According to HSE06, Cs2Na2NiPdSe4 (Pmm2) has an atomic volume of 28.8 A^3/atom.

According to r2SCAN, B2 MnPd (Pm-3m) (remark: not the ground state) has a net magnetic moment μ of 2.28 μ_B/atom.

According to PBEsol, CoPtPdNi5 (P4/mmm) has a net magnetic moment μ of 0.71 μ_B/atom.

According to PBEsol, CaSbAsO6 (P-31m, No. 162) (in the unit cell of SrSbAsO6) (remark: doubtful: two programs disagree under PBEsol) has a hole effective mass (harmonic mean over directions) of 5.131 m0.

At the HSE06 level, Mn4Pt2CuAu (C222, No. 21) shows an atomic volume of 15.3 A^3/atom.

According to PET-OMAD-S (machine-learned potential), Nb2SiC (P63/mmc, No. 194) ((0001) biaxial strain, ε = +1%) has a strain energy of 2.172 meV/atom and an average of the two in-plane principal stresses (tension taken as positive) of 2.566 GPa.

At the PBEsol level, ZrTi2VC4 (C2/m, No. 12) (-3.6% (001) biaxial strain, out-of-plane dimension fixed) (remark: doubtful: the average over energy may be far from the value at the Fermi level itself, and can even change the other way) shows a DOS within ~0.2 eV of EF of 0.270 states/eV per atom.

At the PBEsol level, Zr2In2C (R-3m, No. 166) shows an E_f of -0.60 eV atom⁻¹.

At the r2SCAN+D3(BJ)-ATM level, KNbO3 (Pm-3m) (+0.5% uniaxial strain along [001]) shows a calculated band gap Eg of 1.95 eV.

According to PET-MAD-S 1.6 (machine-learned potential), In7Sn5 (Pmm2) (remark: doubtful: it relaxed to a cell whose proportions differ from the given one's by over 8%) has a lowest optical phonon frequency at Γ (imaginary shown as negative) of -34.18 1/cm.

At the PBEsol level, FePd2Se2 (Ibam, No. 72) (-2.4% [010] uniaxial strain) shows a maximum first-shell bond length around iron of 2.802 Å and a strain averaged over the two transverse directions of 0.788 %.

At the B1WC level, SeO2 (Pmc21, No. 26) (under an applied pressure of 2 GPa) shows a calculated lowest direct band-gap energy E_dir of 5.417 eV.

According to HSE06, Ba2ScBiO6 (P4/mmm, No. 123) (P4/mmm configuration, 33% heteroatomic pairs) (remark: doubtful: it includes the strain energy of another functional's geometry) has an energy relative to the Fm-3m ordering of 58.86 meV/atom.

At the PET-OMAD-S (machine-learned potential) level, Na2HgSnSSe3 (Cm, No. 8) shows an arithmetic mean of the Voigt and Reuss shear moduli of 8.15 GPa, an isotropic Young's modulus in the Voigt–Reuss–Hill (VRH) scheme of 22.12 GPa, a Hill-averaged Poisson ratio of 0.357, a longitudinal sound speed in the polycrystalline material of 2.729 km/s, a shear sound speed (polycrystalline) of 1.286 km/s and a θD from the mean sound velocity of 144.1 K.

According to PBEsol, delafossite AgAlO2 (R-3m) (+0.75% uniaxial strain along [11-20]) (remark: doubtful) has a hole effective mass (harmonic mean over directions) of 1.121 m0.

According to PBEsol, YbPt5 (P6/mmm) has an atomic volume of 17.6 A^3/atom.

At the r2SCAN level, SrAgAsS4 (I-4, No. 82) shows an atomic volume of 28.8 A^3/atom.

According to HSE06, Ce2GaAl4Si (Amm2, No. 38) has an atomic volume of 19.3 A^3/atom.

According to rev-vdW-DF2, AuCu I (+0.8% [110] uniaxial strain) has a DOS within ~0.2 eV of EF of 0.306 states/eV per atom, a strain energy of 0.306 meV/atom and a σ (uniaxial, tension positive) of 0.454 GPa.

At the optB88-vdW level, Pt2NiAuAl6 (P3m1, No. 156) shows a DOS within ~0.2 eV of EF of 0.194 states/eV per atom.

At the DD-RSH-CAM level, B2Br3I3 (Pm, No. 6) (under an applied pressure of 6 GPa) shows a calculated lowest direct band-gap energy E_dir of 3.912 eV.

At the PET-MAD-S 1.6 (machine-learned potential) level, ZnHfN2 (I41/amd, No. 141) shows a lowest optical phonon frequency at Γ (imaginary shown as negative) of -105.8 1/cm.

At the SevenNet-0 (machine-learned potential) level, a two-dimensional structure of BiOI (+0.75% equibiaxial in-plane strain) shows a strain energy of 0.925 meV/atom and a mean in-plane stress (σxx + σyy)/2 (negative in compression) of 0.721 N/m.

At the LDA level, RbRuS2 (C2/c, No. 15) (remark: doubtful: the average over energy may be far from the value at the Fermi level itself, and can even change the other way) shows a DOS within ~0.2 eV of EF of 0.688 states/eV per atom.